Zr4CN2O (space group Cmmm)
functional: HSE06
compression modulus: 241 GPa